Q: What does r²SCAN give for V_O + H near the interface of a-Al2O3 on a-SiO2 (within non-crystalline Al2O3, 0.5 Å from interface no. 2) (remark: one site in one model; shallow levels aren't counted; the passivant doesn't stay bonded at the defect; includes a wider rearrangement of the stack; probably a metastable form; its depth differs with its charge)?
A: The stable charge with the Fermi level at the VBM of amorphous Al2O3 is 3 e and the stable charge with the Fermi level at the CBM of amorphous Al2O3 is -1 e.